First-principles data

F-terminated α-Al2O3(0001) (15.3 F/nm²), reaction Al(hfac)2* + F* → Al vacancy + AlF(hfac)2(g) at a top Al atom (originally bonded to 3 O and 3 F), 1.37 nm² surface cell; RPBE//r2SCAN+rVV10 (remark: not checked against measurements); E_des of the etch product: -0.44 eV
α-GaN, Ga-site Co (Co_{Ga}), -1 charge state, S = 3/2, near-C3v symmetry; hybrid DFT (HSE06); net spin magnetization summed over all Co sites: 2.67 electrons; net spin magnetization summed over all Ga sites: 0.05 electrons; net spin magnetization summed over all N sites: 0.28 electrons
wurtzite CdSe (P63mc), As on Cd's site; DD-RSH-CAM (remark: spin-orbit coupling matters here, and is left out); donor level (+/0) above E_v: 1.87 eV; donor level (+/0) below E_c: 0.23 eV
low-density non-crystalline InGaZnO4 (mass density 4.75 g/cm³), Zn atom (bonded to 4 O; 3.09 Å from the defect) at interstitial H (charge +1; as a hydroxyl; nearest metals In at 2.6 Å, In at 2.6 Å, Zn at 2.8 Å, In at 2.8 Å and Zn at 3.0 Å); HSE06 on r2SCAN geometries (remark: such values missed their lab check; a learned potential made the glass); ⁶⁷Zn NMR quadrupolar coupling parameter C_Q: -18.2 MHz
otherwise H-covered Si(001)-2×1, strained by −3.0% in its plane, reaction Cl* + H* → HCl(g) (recombinative desorption) at neighbouring atoms of two dimers in one row (Si-Cl and Si-H), 2.22 nm² cell; HSE06-D3(BJ)//r2SCAN+rVV10 with a CCSD(T) cluster correction (remark: r2SCAN+rVV10 missed its lab check on barriers; a state with two lone dangling bonds may have a lower, spin-polarized form; the saddle may be that of another motion); forward activation energy: 3.14 eV; reverse reaction barrier relative to the adsorbed product state: 0.01 eV
a-Al2O3/SnO(001), mean line of the regular O atoms inside the amorphous Al2O3 in a stack; r2SCAN ΔSCF on HSE06+D3(BJ) geometries (remark: one small model of the interface; includes this model's interface dipole); O 1s core-level binding energy with respect to the valence band maximum of SnO, calibrated against one experimental line: 531.87 eV
breaking of the Si-O bond in a cluster model of SiO2, Si(OSiH3)2F-OSiH3, on reaction with F⁻ in the aqueous phase, microsolvated by 3 extra waters, 1 mol/L etchant, associative route; ωB97M-V/SMD//B3LYP-D4 (remark: this method missed its lab check); E_el(INT3, adduct) − E_el(separated reactants): -37.5 kJ mol⁻¹; electronic energy of TS4 (Si–O bond cleavage) relative to the separated reactants: -35.1 kJ mol⁻¹; E_el(product complex) − E_el(separated reactants): -72.8 kJ mol⁻¹
low quartz (SiO2), Hf–vacancy defect pair (Hf_{Si}–Vac_{O}), spin-polarized, total moment 0 μB at charge state +2 and 1 μB at charge state +1, not the lowest-energy structure but a metastable one at charge state +2; HISS (remark: one charge is never the lowest (negative U); such values missed their lab check); E_rel (q = +2, from the q = +1 geometry): 4.04 eV; E_rel (q = +1, from the q = +2 geometry): 1.95 eV
R3m phase of InGaZnO4 with hafnium impurities occupying 6.25% of the zinc lattice sites (7.7×10²⁰ per cm³), gallium and zinc occupying different crystal layers, neutral dopant superlattice, r2SCAN cell parameters of the undoped host, SOC excluded; LAK on r2SCAN geometries (remark: not checked against measurements); Fermi level relative to the conduction band minimum in the rigid-band model of the undoped host with the same number of electrons: 1.387 eV; density of states at the Fermi energy for a rigid-band model of the pristine host with equal electron density: 2.2e+21 per eV per cm³
C (Fd-3m), vacancy of C next to a vacancy of C, charge 0, spin 1, about C2 symmetry, nucleus: C with 4 C at 1.54 to 1.57 Å, 3.86 Å from the atom with the most spin, mean of 2 alike; PBEsol on HSE06 geometries (remark: the ground state is unsure; may be spin-contaminated); carbon-13 contact hyperfine coupling: 7.33 MHz; dipolar ¹³C hyperfine coupling constant T (A∥ = a_iso + 2T): 0.98 MHz; integrated spin magnetization in the atom's Voronoi volume: 0.015 electrons
V_O plus 2 N replacing 2 neighboring O, near the a-SiO2/a-InGaZnO4 heterointerface, 1.2 angstroms inside the InGaZnO4 (amorphous) from interface 2; HISS (remark: one site in one model; the same calculation in HSE06 missed its lab check); (+1/0) charge transition level above the VBM of amorphous InGaZnO4: 1.49 eV
4H-SiC (P63mc), Co on Si's site, 4H polytype, charge -2, spin 3/2, on the hexagonal site of Si, about C3v symmetry, nucleus: C with 4 Si at 1.87 to 1.91 Å, 4.78 Å from the atom with the most spin, mean of 3 alike; r2SCAN on HSE06 geometries (remark: in a test radical the isotropic part was over 25% off the all-electron value); carbon-13 contact hyperfine coupling: 1.89 MHz; dipolar ¹³C hyperfine coupling constant T (A∥ = a_iso + 2T): 0.28 MHz
surface reaction Al(CH3CH(CH2)CH3)F(ads) → AlF(ads) + CH3CH(CH2)CH3(ads) on IrAl(110) with Al/Ir termination; RPBE//rev-vdW-DF2 (remark: this method puts whole depositions too far uphill); Δ_rE for separately adsorbed species: 0.06 eV
gas-phase abstraction Co(tmeda)Cl2 + H → Co(tmeda)Cl + HCl, tmeda: tetramethylethylenediamine; transition-state theory with Eckart tunneling on ωB97M-V//ωB97X-D3(BJ) (remark: not checked against measurements; in ωB97M-V at 300 °C it's limited by collisions, so only an upper bound; overstated, as the saddle lies below the reactants); common logarithm of the limiting high-pressure reaction probability per collision at 100 °C: 0.0; common logarithm of the limiting high-pressure reaction probability per collision at 200 °C: 0.0; common logarithm of the limiting high-pressure reaction probability per collision at 300 °C: 0.0; common logarithm of the limiting high-pressure reaction probability per collision at 400 °C: 0.0
Cl⁺ elimination from NCl2Br⁺ in vacuum to yield NClBr; ωB97M-V//ωB97X-D3(BJ) (remark: not checked against measurements); fragmentation energy at 0 K: 5.22 eV
gas-phase reaction Al(CH3CH(CH2)CH3)2Cp → Al(CH3CH(CH2)CH3)2 + Cp; optB88-vdW//PBE0-D3(BJ) (remark: not checked against measurements); ΔH_r(T = 298 K): 313.2 kJ mol⁻¹
two-atom system of uncharged Mg and Re in free space, lowest state found, referenced to the free atoms; scalar-relativistic Hartree-Fock (remark: not checked against measurements; lacks spin-orbit coupling, which matters here); interatomic potential energy U(r) at r = 1.5 Å: 17.63 eV; interatomic potential energy U(r) at r = 1.6 Å: 12.87 eV; interatomic potential energy U(r) at r = 1.8 Å: 7.149 eV; interatomic potential energy U(r) at r = 2 Å: 4.060 eV; interatomic potential energy U(r) at r = 2.2 Å: 2.397 eV; interatomic potential energy U(r) at r = 2.4 Å: 1.478 eV
amorphous SiOC (9 at.% C, no H, modeled as Si42C10O64), one He atom, at one cell's lowest site, centred 2.97 Å from the nearest atom of the undisturbed glass, closest contacts He to O 2.98 Å and He to O 3.07 Å; r2SCAN on r2SCAN+rVV10 geometries (remark: not checked against measurements; the glass is a bond-switching model); ΔE_sol (free gas → dissolved state, negative if exothermic): 0.00 eV
gaseous SeMe(vinyl), name: methyl(vinyl)selenium; ωB97M-V//ωB97X-D3(BJ) (remark: the ion is at best metastable); contribution of selenium 4p atomic orbitals to the molecular orbital holding the excess electron in the dissociated anion: 80 %; contribution of carbon 2p atomic orbitals to the molecular orbital holding the excess electron in the dissociated anion: 19 %; square root of the mean-square radius of the fragmented anion's excess-electron orbital: 1.9 angstrom
amorphous HfO2 surface bearing 6.7 OH groups per nm², reaction Zr(NMe2)4 → ZrC8H24N4(H)* (in which the surface's O-H bond parts, with what it took from the surface in brackets; Zr(NMe2)4 = tetrakis(dimethylamido)zirconium), 10 Pa gas pressure, 1.19 nm² cell; transition-state theory on optB88-vdW//r2SCAN+rVV10 (remark: r2SCAN+rVV10 missed its lab check on sticking probabilities; from a constrained structure, not a true saddle; one patch of a glass that a learned potential made; with estimated vibrations); log k_b (base 10, backward reaction, s⁻¹) at 250 °C: 6.7; log10 of the forward rate per site in s⁻¹ at 250 °C, ignoring the reverse reaction: 4.1
SbH(NCO)⁺ + H + 2e⁻ channel in electron ionization of gaseous SbH2(NCO); B2GP-PLYP-D3(BJ)//ωB97X-D3(BJ) (remark: not checked against measurements); thermodynamic threshold (T = 0 K): 10.84 eV
vacant O site near the boundary between non-crystalline Al2O3 and non-crystalline In3GaZn2O8, 0.6 angstroms inside the In3GaZn2O8 (amorphous) from interface 2; DFT (r2SCAN) (remark: one site in one model; one charge is only metastable; the glass itself may hold the carrier; a lower structure may be missing; the same calculation in HSE06 missed its lab check); (+2/+1) charge transition level above the VBM of amorphous In3GaZn2O8: 1.79 eV; (+2/0) charge transition level above the VBM of amorphous In3GaZn2O8: 1.60 eV
monoclinic (P21/c) HfO2 with La on 6.25% of the cation sites, Si on 3.12% of the cation sites and compensating vacancies on 1.56% of the O sites, stress-free, one quasi-random Hf29La2SiO63 cell; DFT-LDA (remark: not checked against measurements); one third of the trace of the optical dielectric tensor: 4.88
tetragonal (P42/nmc) Hf0.5Zr0.5O2 co-doped with Al on 6.25% and Ga on 6.25% of the cation sites, with compensating vacancies on 3.12% of the O sites, σ = 0, single SQS configuration, Hf14Zr14Al2Ga2O62; r2SCAN+rVV10 (remark: not checked against measurements; the tetragonal cell is distorted, and is tetragonal only on average); VRH bulk modulus: 186 GPa; G_H: 72 GPa
bare Ru(0001), RuO4 adsorbed on a full inhibitor layer of 3-hexyne (bound by hexyne → C6H9* + ½ H2; 3.2 per nm²), less one molecule per cell,, 1.57 nm² cell; r2SCAN+rVV10 (remark: not checked against measurements); energy change on adsorption of the intact molecule (negative if bound): -4.02 eV
perovskite SrTiO3 supercell of 4 formula units with 1 Ti replaced by Ga and another 1 by Nb, lowest-energy config. found, stress = 0, SG P4, pseudocubic a ≤ b ≤ c; r2SCAN+rVV10 (remark: not checked against measurements; functionals disagree on whether it's polar; the cell is polar, so this may be a frozen ferroelectric's response; omits the quantum motion that keeps real SrTiO3 non-polar; includes local shifts around the defects); ionic polarisation using formal charges: 4.0 μC/cm2
gas-phase reaction Al(CH3CH(CH3)O)(CH3)2 + cyclo[OSiH2OSiH2OSiH2] → Al(OSiH2OSiH2OSiH2CH3)(CH3CH(CH3)O)(CH3), second reactant: a molecular model of a siloxane ring of three Si; surface modeled: silica; transition-state theory with Eckart tunneling on PW6B95-D3(BJ)//ωB97X-D3(BJ) (remark: not checked against measurements); log10 of the high-pressure-limit rate constant (cm³ molecule⁻¹ s⁻¹) at 100 °C: -20.3; log10 of the high-pressure-limit rate constant (cm³ molecule⁻¹ s⁻¹) at 200 °C: -19.5; log10 of the high-pressure-limit rate constant (cm³ molecule⁻¹ s⁻¹) at 300 °C: -19.0; log10 of the high-pressure-limit rate constant (cm³ molecule⁻¹ s⁻¹) at 400 °C: -18.6
HfZrO4 (Pc), vacancy of Hf next to a vacancy of O, polar orthorhombic phase, Hf and Zr in alternate (001) planes, charge -3, spin 1/2, on the O site with 2 Hf and 1 Zr at a mean 2.11 Å, about C1 symmetry, nucleus: Zr with 6 O at 2.02 to 2.28 Å, with the most spin; DD-PBE0 on HSE06 geometries (remark: not checked against measurements); quadrupolar coupling constant of ⁹¹Zr: -58.4 MHz
clean MgO(100) surface, surface O atom (bonded to 5 Mg, and to C of the adsorbate; 0.1 Å above the adsorbate-free surface's top heavy atom) beside intact adsorbed CO2, surface coverage 0.71 nm⁻²; r2SCAN+rVV10; shortest O-Mg bond distance: 2.20 angstrom; max. O-Mg bond distance: 2.24 angstrom; substrate–adsorbate bond distance d(O–C): 1.43 angstrom
amorphous In-Zn oxide (In:Zn = 1:3), Zn atom (bonded to 5 O; 3.17 Å from the defect) at an O vacancy holding one H (charge +1; as H on metal; the missing O was bonded to 2 In and 2 Zn; nearest metals In at 2.1 Å, Zn at 2.2 Å, In at 2.5 Å, Zn at 2.7 Å and Zn at 2.7 Å); DFT (r2SCAN) (remark: not checked against measurements; a learned potential made the glass; without the cell's charged background, about 0.2 eV higher per unit of positive charge; with the core hole its sign may differ); initial-state chemical shift of the Zn 1s binding energy from its mean in the defect-free film: -0.26 eV; change in the atom's initial-state Zn 1s binding energy on introducing the defect: -0.04 eV
gaseous BCl(NH2)2, name: diaminochloroborane; ωB97M-V//ωB97X-D3(BJ); vertical IE: 9.81 eV
SiO2 glass with six Si atoms per OH group (represented by Si36O75H6), one H2O molecule, transition state with closest guest–host pair H···O at 1.62 Å, in one cell's bottleneck, bounded by a ring of 7 Si plus 7 O and centred 2.25 Å from the nearest atom of the glass without the guest; r2SCAN+rVV10 (remark: the glass is a bond-switching model; a lower path may be missing); net charge of the molecule from Bader analysis: -0.02 e; largest bond distance within the molecule: 0.974 angstrom; maximum displacement magnitude among the glass matrix atoms: 1.70 angstrom; energy cost of deforming the glass: 0.77 eV